First-principles data

| Crystal | Symmetry | Functional | Mixing energy relative to ZnSe and CdSe in the F-43m structure [meV/atom] |
|---|---|---|---|
| ordered Zn0.25Cd0.75Se | P-43m | DFT (PBE) | 8.201 |